{"compound": "SiOₓ (amorphous, x = 1.5, cell formula Si44O66)", "system": "reaction Si-Si + H2O → Si-OH + H-Si of one molecule with one Si-Si bond, at one 2.42 Å bond picked for a low transition state and for a low product, with the attacked Si bonded to 2 O and 2 Si, and the leaving Si to 2 O and 2 Si at angles of 102°, 111° and 117° to the bond", "method": "rev-vdW-DF2 on r2SCAN+rVV10 geometries", "remark": "not checked against measurements; the glass is a bond-switching model", "relative energy ΔE of the reactant complex (free gas + empty glass = 0) [eV]": -0.25}